With r2SCAN meta-GGA, we obtain for AlScN<sub>2</sub> [R-3m] (+2% axial strain in the [11-20] direction) a volume per atom of 9.9 Å³ per atom.
Calculations on NbSnSr<sub>2</sub>O<sub>6</sub> [Pmm2] with PW91 yield a volume per atom of 14.3 Å³ per atom.
Calculations on Cu2CdTiTe4 [I-42m, tetragonal] (-1% [110] uniaxial strain) with GGA-PBEsol yield a volume per atom of 28.7 Å³ per atom.
Calculations on TiZrCa<sub>2</sub>O<sub>6</sub> [I4/m] with GGA-PBEsol yield a volume per atom of 12.0 Å³ per atom.